Calculated properties

When Bi$_2$O$_6$U (P$\bar{3}$m1, no. 164) is calculated with DFT-PBEsol, the unit-cell edge length a is 3.855 Å and the c is 9.606 Å.